compound, space group, system, functional, remark, result
"slab model of the orthorhombic Pbcn Hf0.5Zr0.5O2 (101) surface (free-standing, 8 cation layers)", -, "indexed with a = 4.9 Å, b = 5.7 Å, c = 5.2 Å, alternating Hf/Zr layers, no adsorbates", r²SCAN+rVV10, not checked against measurements; it may have no barrier to the lower form; only metastable, mean bond length of O bound to 2 cations (at the face with the higher vacuum level) 2.02 Å; mean Bader charge of O bound to 2 cations (at the face with the higher vacuum level) -1.26 e; mean bond length of O bound to 3 cations (at the face with the higher vacuum level) 2.13 Å; mean Bader charge of O bound to 3 cations (at the face with the higher vacuum level) -1.32 e
GaAs (F-43m) with Mg on 3.12% of the Ga sites (6.9×10²⁰ cm⁻³), -, "periodic array of neutral dopants, at the undoped r2SCAN lattice, no spin-orbit coupling", LAK on r²SCAN geometries, not checked against measurements, shift of the valence band edge on doping (aligned at the host's cores) 0.058 eV; spectral weight kept by the valence band edge 98 %; share of the valence band edge on Mg 0.4 %; shift of the conduction band edge on doping (aligned at the host's cores) 0.060 eV; spectral weight kept by the conduction band edge 90 %; share of the conduction band edge on Mg 0.1 %
Mo(110) (clean surface), -, "reaction SiMe3(OMe) → C4H11OSi* + H* (by C-H scission; SiMe3(OMe) = methoxytrimethylsilane), at a gas pressure of 10 Pa, in a 1.12 nm² simulation cell", transition-state theory on rev-vdW-DF2//r²SCAN+rVV10, this method missed its lab check on sticking probabilities; with estimated vibrations, Arrhenius activation energy of the reaction from the adsorbed state (250 °C) 0.29 eV; log10 of the rate constant of the reaction from the adsorbed state in s⁻¹ (250 °C) 9.9; log10 of the reverse rate constant in s⁻¹ (250 °C) 1.3; log10 of the reaction probability per collision (250 °C) -0.6
"Si(GeH3)(SiH3)2-H + HF2⁻ (aqueous Si-H cleavage, SiGe cluster model)", -, "3 more waters included explicitly, 1 mol dm⁻³ etchant, proceeds directly with no adduct", PBE0-D3(BJ)/SMD//B3LYP-D4, this method missed its lab check, "Gibbs energy barrier at 25 °C (largest rise from the reactants or any minimum reached first) 92.0 kJ/mol; log10 of the Eyring rate per bond in s⁻¹ (25 °C, 1 mol/L of etchant) -3.3"
"Si(110), with one H on each top Si atom", -, "etch step (*Si)(*SiH)2Si(OH) + H2O(g) → (*Si)(*SiH)Si(OH)2 + *SiH2 (H2O breaking the Si-Si chain bond), 1.25 nm² cell", RPBE//r²SCAN+rVV10, r2SCAN+rVV10 missed its lab check on barriers, activation barrier (from the adsorbed state) 2.30 eV; transition-state energy (relative to the separated reactants) 2.19 eV; reverse barrier 1.24 eV
(101)-oriented alpha-cristobalite SiO2 with 4.9 Q3 Si-OH surface sites per nm², -, "band of the O-H stretch of hydrogen-bonded OH bonded to Si (the higher in wavenumber of 2 such; one mode per cell) at the reacting site before the step O-Hf(C5H5)(NMe2)2* → O-HfH(C5H5)(NMe2)* + MeN=CH2 (earlier: HfCp(NMe2)3 binds at O-H and loses NMe2 as HNMe2), A_cell = 1.6 nm²", DFT (PBEsol), -, mean length of the stretching bonds 1.005 Å
interstitial H near the interface of Si3N4 on the polar faces of Al0.25Ga0.75N, -, "1.2 Å into the Al0.25Ga0.75N from interface 1, the metal face, (0001), of Al0.25Ga0.75N against Si3N4, bonded to 1 N at charge +1, bonded to 2 Al + 1 Ga at charge -1", HSE06 hybrid DFT, "one site in one model; a metastable level; the H stays a proton, with its electrons on the stack's own atoms; this method missed its lab check; includes rebonding", vertical level above valence band of Al0.25Ga0.75N (charge 0 to +1) 2.15 eV; relaxation energy after the vertical transition (charge 0 to +1) 1.55 eV; mass-weighted displacement ΔQ between the charge states (+1/0) 11.0 amu^½ Å
reaction Ti(N(CH3)2)2Cl2* → Ti(CH3NCH2)(N(CH3)2)Cl2* + H* on Al-terminated γ-TiAl(110), -, -, harmonic transition-state theory on rev-vdW-DF2, this method missed its lab check on barriers, "log10 of the forward rate constant in s⁻¹ (200 °C) 0.7; log10 of the forward rate constant in s⁻¹ (300 °C) 2.9; log10 of the forward rate constant in s⁻¹ (400 °C) 4.5; log10 of the backward rate constant in s⁻¹ (300 °C, per site at unit coverages) 1.5; log10 of the reaction probability per collision from the gas (300 °C) -0.1"
a-InGaO (In:Ga = 1:1), -, "O atom (neighbours In at 2.11 Å (which has 5 O), In at 2.21 Å (5 O), In at 2.21 Å (6 O), In at 2.34 Å (7 O); 2.97 Å from the defect) at an O vacancy holding two H (charge +1; as H2; the missing O was bonded to 1 In and 2 Ga; nearest metals Ga at 1.8 Å, In at 2.1 Å, Ga at 3.0 Å, Ga at 3.0 Å and Ga at 3.2 Å)", LAK on r²SCAN geometries, not checked against measurements; a learned potential made the glass; it may ionize in a larger cell; this form is never the stable one in HSE06, isotropic ¹⁷O hyperfine coupling -87.0 MHz; principal ¹⁷O hyperfine value (smallest in size) -74.0 MHz; principal ¹⁷O hyperfine value (middle in size) -74.0 MHz; principal ¹⁷O hyperfine value (largest in size) -113 MHz
tungsten on the indium site with added hydrogen near the interface of a-HfO2 on a-In3GaZn2O8, -, at a depth of 1.3 Å in amorphous In3GaZn2O8 from interface 1, HISS, one site in one model; a metastable level in HSE06; the glass itself may hold the carrier; includes a wider rearrangement of the stack; the same calculation in HSE06 missed its lab check, transition level above valence band of amorphous In3GaZn2O8 (+2/+1) 2.62 eV
gas-phase dissociation C5F10O → i-C3F7 + CF3CO, -, parent molecule: perfluoro(3-methyl-2-butanone), ωB97M-V//ωB97X-D3(BJ), not checked against measurements, bond dissociation energy at 0 K 3.31 eV
gas-phase dissociation Ti(OtBu)3 → Ti(OtBu)2 + OtBu, -, -, PBE0-D3(BJ)//ωB97X-D3(BJ), not checked against measurements, bond dissociation energy at 0 K 4.62 eV
gaseous Hguan, -, "name: N,N'-diisopropyl-N'',N''-dimethylguanidine", binary-encounter-Bethe (BEB) theory on Hartree-Fock orbitals with an ωB97M-V threshold, -, peak total electron-impact ionization cross section 29.0 Å²
Nb5Ge3B, P63/mcm, r2SCAN structure, HSE06 + Boltzmann transport with a constant relaxation time, the same calculation in r2SCAN missed its lab check on Hall coefficients for a constant mean free path; a component's sign depends on the scattering that is assumed, ordinary weak-field Hall coefficient at 295 K (negative if electron-like) (field along a) -5.15 ×10⁻¹⁰ m³/C; ordinary weak-field Hall coefficient at 295 K (negative if electron-like) (field along c) -0.929 ×10⁻¹⁰ m³/C; ordinary weak-field Hall coefficient at 295 K (negative if electron-like) (averaged over directions) -3.75 ×10⁻¹⁰ m³/C
Ge1 Pt1 Sc1, "Pnma, No. 62", "structure optimized with r2SCAN, axes chosen so that c > a > b", HSE06 hybrid DFT, -, ballistic conductance per area (across the (111) plane) 0.473 ×10¹⁵ S/m²
the reaction Rh(C2H5)(CO)2* + H* → Rh(CO)2* + C2H6* on Al/Rh-terminated RhAl(110), -, -, harmonic transition-state theory on r²SCAN+rVV10//rev-vdW-DF2, the same calculation in rev-vdW-DF2 missed its lab check on barriers, "log10 of the forward rate constant in s⁻¹ (200 °C, per site at unit coverages) 6.6; log10 of the forward rate constant in s⁻¹ (300 °C, per site at unit coverages) 7.7; log10 of the forward rate constant in s⁻¹ (400 °C, per site at unit coverages) 8.5; log10 of the backward rate constant in s⁻¹ (300 °C, per site at unit coverages) 2.4"
an extra In atom in organosilicate glass (SiCOH) with one methyl group to three Si, -, Fermi level at mid-gap, r²SCAN+rVV10 on r²SCAN geometries, not checked against measurements; the glass is a bond-switching model, most stable charge state 1 e
C, "Fd-3m, No. 227", "substitutional Mn dopant, charge -1, defect conc. 1E20 cm-3, w/o free-carrier scattering", HSE06 (partly with r²SCAN force constants) + T-matrix and Boltzmann transport, "the same calculation in r2SCAN missed its lab check on dopants that give free carriers; from a small supercell, whose images affect the defect strongly", lattice thermal conductivity at 300 K (free paths limited by boundaries to 20 nm) 63.2 W/(m K); lattice thermal conductivity at 300 K (free paths limited by boundaries to 100 nm) 169 W/(m K); lattice thermal conductivity at 300 K (free paths limited by boundaries to 1000 nm) 325 W/(m K)
W, Im-3m, "S trapped at a vacancy, S next to 9 W, including the vacancy's formation, S taken from S2 gas", r²SCAN+rVV10 on rescaled r²SCAN geometries, not checked against measurements, solution energy (without zero-point energy) 1.88 eV; solution energy (with zero-point energy from r2SCAN) 1.89 eV
gas-phase reaction Al(iPr-amd)(C2H5)2 → Al(CH3CH(CH3)NC(CH3)NCHCH3)(C2H5)2 + CH3, -, "iPr-amd: N,N'-diisopropylacetamidinate", rev-vdW-DF2//PBE0-D3(BJ), not checked against measurements, reaction enthalpy at 298 K 300.3 kJ/mol
gaseous Ga(SH)⁺, -, "doublet, cation of: (sulfanyl)gallium", ωB97X-D3(BJ), -, zero-point energy 0.227 eV
ferroelectric orthorhombic ZrO2, -, Sr-on-Zr substitution, r2SCAN meta-GGA, this charge state isn't settled, "distance from the Sr atom to its nearest neighbour, O (charge +2) 2.26 Å; displacement of the Sr atom from the lattice site (charge +2) 0.26 Å; distance from the Sr atom to its nearest neighbour, O (charge +1) 2.25 Å; displacement of the Sr atom from the lattice site (charge +1) 0.08 Å"
beta-Si3N4, "P63/m, No. 176", "Mg-on-Si substitution, charge -2, Cs symmetry, local vibrational mode: the 2nd highest of 3, mostly of atoms other than the defect's Mg", r2SCAN meta-GGA, -, harmonic wavenumber 1199 cm-1
interface model of monoclinic HfO2(001) on a-SiO2, -, O atom (bonded to 1 Si at 1.65 Å and 2 Hf at 2.11 to 2.27 Å; 2.4 Å from the defect's centre; 0.1 Å into the amorphous SiO2 from the interface) at an O vacancy (charge 0; 0.5 Å into the monoclinic HfO2 from the interface) in a stack, r²SCAN ΔSCF on HSE06 geometries, atoms' shifts narrowly missed their lab check; one small model of the interface; includes this model's interface dipole, core-level O 1s binding-energy shift (relative to the mean line inside the monoclinic HfO2 without the defect) 0.93 eV